crystal; space group; system; theory; surface energy [J/m2]
Co₇Ge₂; P2₁/m; (103)-oriented surface; r²SCAN; 1.60